Task: estimate the r²SCAN result for monoclinic La2NiPdCu in P21/m (remark: metallic, and in good metals electrons carry most of the heat).
Answer: bulk modulus divided by modulus of rigidity 3.62, longitudinal elastic wave velocity (v_l) 3.13 km s⁻¹, transverse elastic wave velocity v_t 1.40 km s⁻¹, v_m 1.58 km s⁻¹, Debye temperature θ_D 169 K and minimum phonon thermal conductivity 0.42 W m⁻¹ K⁻¹

Task: estimate the r²SCAN result for hexagonal Mg3RuRh2Ga3 in P-62m.
Answer: formation energy -0.44 eV/atom

Task: estimate the r²SCAN result for ThPt3Si in I4mm.
Answer: closest Pt–Si contact distance 2.33 Å and closest Th–Pt contact distance 3.00 Å

Q: What does r²SCAN give for CrFeRh6 in P4/mmm?
A: The formation energy is -0.13 eV/atom.

Task: estimate the r²SCAN+rVV10 result for BaAg2Se2 in P-3m1.
Answer: per-atom electron population of the occupied Ag(4d) states 9.9, band center ε_4d − E_VBM of occupied Ag states -3.49 eV, per-atom electron population of the occupied Ba(5p) states 6.0, band center ε_5p − E_VBM of occupied Ba states -12.74 eV, per-atom electron population of the occupied Se(4p) states 5.2 and band center ε_4p − E_VBM of occupied Se states -2.46 eV

Task: estimate the r²SCAN + spin-orbit coupling result for LaAgOS in P4/nmm.
Answer: VB spin splitting 0.00 meV, linear-in-k valence-band spin-splitting parameter 0.00 eV Å, conduction-band spin splitting 0.00 meV and spin-splitting coefficient α for conduction electrons 0.00 eV Å

Q: What does r²SCAN+rVV10 give for orthorhombic K2NiSe2 in Immm?
A: The mean atoms-in-molecules (AIM) charge on K is 0.78 e, the mean atoms-in-molecules (AIM) charge on Ni is 0.29 e and the mean atoms-in-molecules (AIM) charge on Se is -0.92 e.

Q: What does r²SCAN give for orthorhombic Y3Mg2RhIr2Sn in Amm2?
A: The free-carrier plasma frequency is 2.97 eV, the Fermi velocity v_F (rms) is 3.47 ×10⁵ m/s, the ρ·λ is 21.0 ×10⁻¹⁶ Ω m², the minimum plasma frequency is 2.14 eV, the Drude plasma energy (maximum over directions) is 3.79 eV and the ρλ product along the best axis is 13.2 ×10⁻¹⁶ Ω m².

Q: What does r²SCAN give for GdNi2B2C in I4/mmm?
A: The per-atom electron population of the occupied B(2p) states is 2.6, the occupied B 2p band center relative to the Fermi level is -4.86 eV, the per-atom electron population of the occupied C(2p) states is 3.3 and the occupied C 2p band center relative to the Fermi level is -4.96 eV.

Q: What does r²SCAN give for hexagonal KSn2 in P63/mmc (remark: metallic, and in good metals electrons carry most of the heat)?
A: The κ_e (Wiedemann–Franz, 300 K) is 18 W m⁻¹ K⁻¹, the bulk modulus divided by modulus of rigidity is 1.84, the longitudinal elastic wave velocity (v_l) is 3.25 km s⁻¹, the transverse elastic wave velocity v_t is 1.82 km s⁻¹, the v_m is 2.03 km s⁻¹, the Debye temperature θ_D is 192 K and the minimum phonon thermal conductivity is 0.39 W m⁻¹ K⁻¹.

Task: estimate the r²SCAN result for orthorhombic CrCoB3 in Cmcm.
Answer: per-atom electron population of the occupied Cr(3d) states 5.1, occupied Cr 3d band center relative to the Fermi level -2.95 eV, per-atom electron population of the occupied Co(3d) states 7.8, occupied Co 3d band center relative to the Fermi level -2.38 eV, per-atom electron population of the occupied B(2p) states 2.6 and occupied B 2p band center relative to the Fermi level -5.92 eV

Q: What does r²SCAN+rVV10 give for monoclinic KEuPSe4 in P21/m?
A: The electron mass parallel to the b-axis is 0.72 m0, the electron effective mass at 11° from [10−1] is 1.2 m0 and the electron effective mass at 5° from [101] is 2.1 m0.